[PBEsol] Li4HgP2 in R-3m: hole mass (harmonic mean over directions) = 0.587 m_e, shear modulus (Hill average) = 12.05 GPa, Young's modulus (Hill average) = 32.45 GPa, elastic constant C11 = 73.80 GPa, elastic constant C12 = 10.75 GPa
[PET-OMat-S (machine-learned potential)] LiCdSb in P63mc: bulk modulus = 27 GPa
[PET-OMat-S (machine-learned potential)] BiTlNa2I6 in R3, #146: bulk modulus = 12 GPa
[HSE06+D3] BFCl2 in Cmcm, #63, under 3 GPa: computed band gap = 6.54 eV